First-principles data

DFT (r2SCAN) gives trigonal Rh9 Ta2 Zr1 in P-3m1, No. 164 (-1% uniaxial strain along [11-20]) a density of states within about 0.4 eV of the Fermi energy of 0.626 states/eV per atom, a strain energy E<sub>s</sub> of 1.917 meV per atom and a uniaxial stress (+ tensile, − compressive) of -4.220 GPa.
DFT (r2SCAN) gives CdZnS2 in R3m (-0.8% uniaxial strain along [0001]) an average transverse strain of 0.252 %.